First-principles data

* In3GaAl4P8 (P3m1, no. 156), substitutional Si impurity at the Ga site, sublattice concentration 1/4: DFT-r2SCAN (remark: doubtful: the moment doesn't fit the electron count, so bands are partly filled on this k-mesh) net spin moment of the cell 0.778 μB, largest spin moment on one atom 0.089 μB
* Rb2MnSe2 (Ibam, no. 72), substitutional Na impurity at the Rb site, sublattice concentration 1/12: r²SCAN+rVV10 (remark: not the ground state) net spin moment of the cell 30 μB, largest spin moment on one atom 4.462 μB
* MgCd3Sn2O8 (Imm2, no. 44), substitutional In impurity at the Sn site, sublattice concentration 1/4: r²SCAN+D3(BJ)-ATM net spin moment of the cell 1 μB, largest spin moment on one atom 0.179 μB
* Mg2HgZn2Se5 (Cm), neutral Zn vacancy (site 1 of 2), 30-atom cell: optB88-vdW (remark: doubtful: the moment doesn't fit the electron count, so bands are partly filled on this k-mesh) net spin moment of the cell 1.555 μB, largest spin moment on one atom 0.294 μB
* Cd5S3Se2 (Cm, no. 8), substitutional P impurity at the S site (site 1 of 2), sublattice concentration 1/9: DFT-r2SCAN (remark: doubtful) net spin moment of the cell 0.470 μB, largest spin moment on one atom 0.133 μB
* D022 VPd3, substitutional Ag impurity at the Pd site (site 1 of 2), sublattice concentration 1/24: DFT-r2SCAN (remark: doubtful) net spin moment of the cell 9.464 μB
* SnSb2Te4 (R-3m, no. 166), substitutional Mo impurity at the Sb site, sublattice concentration 1/8: HLE16 net spin moment of the cell 2.994 μB, largest spin moment on one atom 3.110 μB
* delafossite CuInO2 (R-3m), W substituting for In, 1 in 7: DFT-PBEsol (remark: doubtful: the moment doesn't fit the electron count, so bands are partly filled on this k-mesh) net spin moment of the cell 2.032 μB, largest spin moment on one atom 1.450 μB